Calculated properties

Task: estimate the r2SCAN result for dilute oxygen substituting for nitrogen (O$_{\mathrm{N}}$) in anti-rutile dititanium nitride.
Answer: solution energy E$_{sol}$ at solute saturation 0.08 eV and solute-induced volume change -0.3 Å³ per solute atom

Task: estimate the r2SCAN result for dilute boron substituting for germanium (B$_{\mathrm{Ge}}$) in molybdenum germanide (Mo$_5$Ge$_3$) (space group I4/mcm, No. 140).
Answer: solution energy E$_{sol}$ at solute saturation 0.80 eV and solute-induced volume change -9.0 Å³ per solute atom

Task: estimate the r2SCAN result for a single strontium impurity atom in tin germanide (SnGe$_7$) (space group P$\bar{4}$3m, No. 215) (remark: it replaces Ge).
Answer: solution energy E$_{sol}$ at solute saturation 3.11 eV and solute-induced volume change 15.3 Å³ per solute atom

Task: estimate the r2SCAN result for a single iron impurity atom in tetragonal tungsten disilicide (remark: it replaces W).
Answer: solution energy E$_{sol}$ at solute saturation 1.21 eV, solute-induced volume change -3.0 Å³ per solute atom and impurity magnetic moment 2.0 Bohr magnetons

Q: What does r2SCAN give for a single iridium impurity atom in Heusler SnCuRh$_2$ (space group Fm$\bar{3}$m, No. 225) (remark: it replaces Rh)?
A: The solution energy E$_{sol}$ at solute saturation is 0.16 eV and the solute-induced volume change is 0.6 Å³ per solute atom.

Q: What does r2SCAN give for a dilute As solute in kagome Fe3Sn2 (space group R-3m) (remark: it replaces Sn)?
A: The solution energy E$_{sol}$ at solute saturation is 0.03 eV and the solute-induced volume change is -5.4 Å³ per solute atom.

Q: What does r2SCAN give for dilute silicon-site boron in Ru2DySi2 (space group I4/mmm)?
A: The solution energy E$_{sol}$ at solute saturation is 0.53 eV and the solute-induced volume change is -4.6 Å³ per solute atom.

Q: What does r2SCAN give for a single tin impurity atom in titanium cobalt silicide (TiCoSi) (space group Pnma, No. 62) (remark: it replaces Si)?
A: The solution energy E$_{sol}$ at solute saturation is 1.16 eV and the solute-induced volume change is 10.3 Å³ per solute atom.